DFT results

wurtzite-type Al0.67Sc0.33N with gadolinium substituted on 8.33% of the cation sites, stress-free, one quasi-random Al28Sc16Gd4N48 cell / LDA (remark: the same calculation in HSE06 missed its lab check; 4f levels left out) / theoretical VBM–CBM gap (counting any defect levels): 2.96 eV
antipolar o-Hf0.5Zr0.5O2 (Pbca) with 6.25% La cation substitution compensated by 1.56% vacancies on the O sublattice, clamped to the polar phase's (001) plane at +3% biaxial strain, in its own lowest orientation, one quasi-random Hf15Zr15La2O63 cell / HSE06 on r²SCAN+rVV10 geometries (remark: not checked against measurements) / theoretical VBM–CBM gap (counting any defect levels): 5.26 eV
m-Hf0.75Zr0.25O2 (P21/c), stress-free, one quasi-random Hf24Zr8O64 cell / r²SCAN / theoretical VBM–CBM gap: 4.39 eV
polar Pca2₁ HfO2 containing Pb on 6.25% of cation sites together with compensating O-site vacancies on 3.12% of O sites, stress-free, one quasi-random Hf30Pb2O62 cell / GGA-PBEsol (remark: not checked against measurements) / theoretical VBM–CBM gap (counting any defect levels): 2.85 eV